Calculated properties

compound; system; method; remark; etch product desorption energy [eV]
surface-fluorinated α-Al2O3(0001), 10.2 F nm⁻²; reaction Al(dmae)3* → Al vacancy + Al(dmae)3(g) (dmae = 2-dimethylaminoethoxide) at a top Al atom (originally bonded to 3 F and 3 O), with surface reconstruction, 1.37 nm² surface cell; rev-vdW-DF2//r²SCAN+rVV10; "not checked against measurements; the surface has many rebuilt forms, and lower ones may exist"; 6.47
six-coordinate site of α-AlF3(01-12); reaction Al(hfac)2* + F* → Al vacancy + AlF(hfac)2(g) at a top Al atom (originally bonded to 6 F), 1.92 nm² supercell; RPBE//r²SCAN+rVV10; "not checked against measurements; a state may be metastable"; 0.55
β-ZrF4(-111) surface; reaction Zr(OCH3)3* + F* → Zr vacancy + ZrF(OCH3)3(g) at a top Zr atom (originally bonded to 6 F), 1.80 nm² supercell; r²SCAN+rVV10; "not checked against measurements; a state may be metastable"; 3.31
non-crystalline ZrF4; reaction Zr(NH3)2* + 4 F* → Zr vacancy + ZrF4(NH3)2(g) at a top Zr atom (originally bonded to 6 F), 1.39 nm² supercell; HSE06-D3(BJ)//r²SCAN+rVV10; "not checked against measurements; one site of one small amorphous model"; 3.80
CoCl2(10-14) with one added CoCl2 unit; reaction Co(PEt3)2* + 2 Cl* → CoCl2(PEt3)2(g) at the added Co atom (originally bonded to 4 Cl), 1.49 nm² cell; r²SCAN+rVV10; "not checked against measurements; another spin state is close in energy"; 1.92
fluorinated (-111) surface of monoclinic ZrO2 with 18.0 F atoms per nm²; "reaction Zr(acnac)3* + F* → Zr vacancy + ZrF(acnac)3(g) (acnac = 4-iminopent-2-en-2-olate) at a top Zr atom (originally bonded to 6 F; already out on the surface, 6.4 Å from its lattice site), with surface reconstruction, 1.33 nm² surface cell"; r²SCAN+rVV10; "not checked against measurements; crowded by its periodic images; includes a rearrangement of the surface; the last uptake includes an O atom's return to its site; the surface has many rebuilt forms, and lower ones may exist; the surface is metastable, as it has a lower form"; 3.89
fluorinated β-phase Ga2O3(010) with 11.6 F per square nanometre; reaction Ga(NH2)2* + F* → Ga vacancy + GaF(NH2)2(g) at a top Ga atom (originally bonded to 3 F and 2 O), 1.37 nm² supercell; ωB97M-V//r²SCAN+rVV10; "not checked against measurements; the surface is metastable, as it has a lower form"; 6.15
fluorinated In2O3(111) surface of the bixbyite phase at a F coverage of 3.4 nm⁻²; reaction In(OiPr)2* + F* → In vacancy + InF(OiPr)2(g) at a top In atom (originally bonded to 3 O and 3 F), 1.78 nm² supercell; r²SCAN+rVV10; not checked against measurements; 7.26
clean CoO(100) surface; reaction CoCl2(NH3)2* + 2 H* (on O) → Co vacancy holding 2 H + CoCl2(NH3)2(g) at a top Co atom (originally bonded to 5 O), 1.42 nm² supercell; RPBE//r²SCAN+rVV10; "not checked against measurements; a structure isn't fully relaxed; another spin state is close in energy"; 0.40
GaF3(01-12) surface at its five-coordinated site; reaction Ga(CH3CN)* + 3 F* → Ga vacancy + GaF3(CH3CN)(g) at a top Ga atom (originally bonded to 5 F), 2.01 nm² supercell; HSE06-D3(BJ)//r²SCAN+rVV10; not checked against measurements; 4.78
six-coordinated surface site of ScF3(100); reaction Sc(CO)* + 3 F* → Sc vacancy + ScF3(CO)(g) at a top Sc atom (originally bonded to 6 F), 1.62 nm² supercell; r²SCAN+rVV10; "not checked against measurements; a state may be metastable; includes a rearrangement of the surface; the vacancy's form may be peculiar to r2SCAN+rVV10"; 4.32
LaCl3(10-10); reaction La(PF3)* + 3 Cl* → La vacancy + LaCl3(PF3)(g) at a top La atom (originally bonded to 8 Cl), 1.96 nm² cell; HSE06-D3(BJ)//r²SCAN+rVV10; not checked against measurements; 5.19